Crystal	Case	Functional	Remark	Areal density of contacts from the film's O to the electrode's Al [per nm²]	Shortest length of contacts from the film's O to the electrode's Al [Å]	Mean length of contacts from the film's O to the electrode's Al [Å]	Areal density of contacts from the film's Hf to the electrode's Al [per nm²]	Shortest length of contacts from the film's Hf to the electrode's Al [Å]	Mean length of contacts from the film's Hf to the electrode's Al [Å]
ferroelectric Pca2_1 Hf0.5Zr0.5O2(001) film sandwiched between Mo(110) electrodes under short-circuit conditions	8 cation planes thick, ordered alloy, bcc Mo strained to fit the film, abrupt single-domain model, polarization counted from cubic fluorite, with Al in place of the metal of the electrode's first plane at its top interface, polarized away from the top interface, at the interface that the polarization points away from	r²SCAN+rVV10	not checked against measurements; an electrode reconstructed	13.9	1.76	1.88	7.6	2.83	3.22